Simulation summary

RPBE gives Ge diffusion in fcc Ir (bulk) (remark: the same calculation in r2SCAN missed its lab check) an E_m of the substitutional Ge–Ir vacancy pair of 2.06 eV.